InLiGeTe4 (space group I-4)
functional: an optimally tuned hybrid (PBE-based)
tuned amount of Fock exchange in the short range: 31.3 %
spread of the WF selected for tuning: 3.05 Å²

LuAuO2 (space group R-3m)
functional: an optimally tuned hybrid (PBE-based)
tuned amount of Fock exchange in the short range: 31.9 %
spread of the WF selected for tuning: 1.32 Å²

copper iodide CuI (space group Cmcm)
functional: an optimally tuned hybrid (PBE-based)
tuned amount of Fock exchange in the short range: 28.2 %
spread of the WF selected for tuning: 0.56 Å²

cubic perovskite SnBaO3
functional: an optimally tuned hybrid (PBE-based)
tuned amount of Fock exchange in the short range: 24.8 %
spread of the WF selected for tuning: 1.61 Å²